LAK on r²SCAN geometries gives an O atom (bonded to 1 In and 2 Zn; 3.68 Å from the defect) at an O vacancy holding one H (charge -1; as H on metal; the missing O was bonded to 2 In and 2 Zn; nearest metals Zn at 1.9 Å, In at 2.1 Å, In at 2.3 Å, Zn at 2.7 Å and Zn at 3.2 Å) in a-In-Zn-O (cation ratio In:Zn = 1:2) (remark: such values missed their lab check; a learned potential made the glass; it may ionize in a larger cell; metals trap two of the electrons, and in HSE06 such forms are almost never as stable as charge +1) a ¹⁷O NMR quadrupolar coupling parameter C_Q of 4.58 MHz.
HISS gives N on O's site near the interface of amorphous Al2O3 on amorphous InGaZn4O7 (2.2 Å into the amorphous InGaZn4O7 from interface 1) (remark: one site in one model; includes a wider rearrangement of the stack; the same calculation in HSE06 missed its lab check) a +5/+4 trap level above the valence band edge of amorphous InGaZn4O7 of 1.46 eV and a +4/0 trap level above the valence band edge of amorphous InGaZn4O7 of 1.89 eV.
HSE06 on r²SCAN geometries predicts that arsenic on the gallium site at the undissociated screw dislocation in GaP [F-43m, cubic] (Burgers vector 1/2⟨110⟩, line along ⟨110⟩, core structure: glide set, reconstructed with a double period, one defect per 15.4 Å of line) (remark: the same calculation in r2SCAN missed its lab check in Si) has a binding energy to the dislocation (positive = attractive) for a mid-gap Fermi level, charge state 0 at the core and +1 in the bulk of 1.51 eV, an Eb to the dislocation (q = +2, Eb > 0 attractive) of 1.51 eV and an Eb to the dislocation (q = 0, Eb > 0 attractive) of 1.58 eV.
r²SCAN on HSE06 geometries gives cadmium at the aluminum position (Cd_Al) in α-Al2O3 [R-3c, rhombohedral] (charge +1, spin 1, about C3 symmetry, nucleus: O with 3 Al at 1.84 to 1.96 Å and 1 Cd at 2.04 Å, 2.8 Å from the atom with the most spin, mean of 3 alike) (remark: in a test radical the isotropic part was over 25% off the all-electron value) an isotropic ¹⁷O hyperfine constant A_iso of -17.6 MHz and an anisotropic ¹⁷O hyperfine coupling constant b (A∥ = a + 2b) of -18.8 MHz.
r²SCAN+rVV10 predicts that the ligand transfer O* + CH3COCl → O-CO(CH3)* + Cl*, which hands Cl to a top Hf atom (originally bonded to 6 O) on clean m-HfO2(-111) (cell area 1.31 nm²) has a new chlorine–hafnium bond length in the product of 2.45 angstrom and a new carbon–oxygen bond length in the product of 1.31 angstrom.
DD-r²SCAN gives aluminum at the zirconium position neighboring lanthanum at the zirconium position (Al_Zr–La_Zr) in HfZrO4 [Pc, monoclinic] (ordered phase of the alloy, minimum-energy defect configuration at each q) (remark: not checked against measurements) a lowest principal value of the elastic dipole tensor for q = -2, EF = E_VBM (positive = expansive) of 2.2 eV, a second-largest principal value of the elastic dipole tensor Pij at q = -2 with the Fermi level at the valence band edge (positive sign for expansion) of 13.5 eV and a maximum principal elastic dipole, charge -2, EF − E_VBM = 0 (positive for expansion) of 23.6 eV.
rev-vdW-DF2 gives a layer of atomic N on the ferromagnetic Co(0001) surface (10.5 N atoms/nm²) (remark: this method missed its lab check on pure metals) a layer adsorption energy per N atom, referenced to NH3(g) minus 3/2 H2(g), exothermic negative of 0.74 eV.
PBEsol ΔSCF on r²SCAN geometries predicts that carbon at the boron position neighboring an interstitial hydrogen atom (C_B–H_i) in hexagonal BN (at the measured lattice, charge 0, atom: N with 2 B at 1.44 Å and 1 C at 1.48 Å, 1.5 Å from the defect) (remark: such values missed their lab check) has a binding-energy shift of the N 1s photoemission peak from its position in the defect-free material of 0.43 eV.
HSE gives a bismuth-vacancy complex (Bi_Si–Va_Si) in diamond cubic Si (ground-state configuration in each charge state) (remark: the spin is unsure; it may have changed its form; a charge isn't stable at this strain) an ε(+1/0) − E_VBM at -2% (001) biaxial strain, lowest-energy orientation of -0.207 eV.
ωB97M-V/SMD//B3LYP-D4 with 12 explicit outer waters gives the aqueous equilibrium [Pb(HO2)(H2O2)(OH)(H2O)] + HO2⁻ ⇌ [Pb(HO2)3]⁻ + 2 H2O (ligand, in any protonation state: peroxide) (remark: this method missed its lab check; the method's mean absolute error on like measurements is 2.5 log units) a log K for binding at 25 °C of 2.1 and a standard reaction free energy ΔG° at 25 °C of -11.9 kJ mol⁻¹.
r²SCAN+rVV10//rev-vdW-DF2 gives the reaction TiO(CH3CH(CH3)O)* → TiO* + CH3CH(CH3)O* on N/Ti-terminated TiN(100) (remark: this method puts whole depositions too far uphill) a ΔE_rxn (species adsorbed separately) of 1.52 eV.
r²SCAN predicts that boron at the silicon position (B_Si) in HfSiO4 [I41/amd, tetragonal] (spin magnetic moments of 2 and 1 μB in charge states +1 and 0, respectively) (remark: the same atoms are lower as another defect; one charge would lose its carrier to a band; from an extrapolated curve; such barriers missed their lab check, and real ones can be far lower) has a ΔEb for hole capture, q = 0 (classical, from potential energy curves along the configuration coordinate) of 0.21 eV and a Marcus barrier height for hole trapping at the defect with charge 0 of 0.22 eV.
B3LYP-D4/C-PCM gives the second transition state in the aqueous cleavage of the Si-O bond of Si(CH3)2(OH)-OSi(OH)3 (a cluster model of a low-k organosilicate) by two HF (3 further explicit waters, etchant at 1 mol/L, its parts already together, associative path; at this point: Si-O breaks and 2 H transfers) a Si–O(leaving group) distance of 1.968 angstrom and an imaginary frequency (absolute value) of 570 cm^-1.
r²SCAN+rVV10 predicts that the reaction Si-O + HBr → Si-Br + H-O of one molecule with one Si-O bond in amorphous SiO2 with one OH group to six Si (modelled as Si36O75H6) (at one 1.64 Å bond picked for a low transition state, with the attacked Si bonded to 4 O, and the leaving O to 2 Si at an angle of 125° to the bond, in the product) (remark: the glass is a bond-switching model) has a Bader charge on the attacked Si atom of 3.14 e, a Bader charge q(O) of the leaving atom of -1.47 e, a QTAIM charge of the molecule's Br atom of -0.68 e and a net atomic charge of the transferred H from Bader analysis of 0.66 e.
ωB97M-V//ωB97X-D3(BJ) gives gaseous PtMe3(NH2) (name: amidotrimethylplatinum) a N 2p AO contribution to the ionized MO (vertical ionization) of 81 %, a C 2p AO contribution to the ionized MO (vertical ionization) of 12 % and an rms radius of the hole orbital for vertical ionization of 1.7 angstrom.
HSE predicts that N on C's site with added H near the interface of nitrided SiO2 on the polar faces of 4H-SiC (4H-SiC (0001) Si-face/SiO2 after nitridation, interface 1, 3.8 Å into the 4H-SiC) (remark: one site in one model; its depth differs with its charge; this method missed its lab check) has an Et − Ev (+2/0), 4H-SiC of 1.44 eV.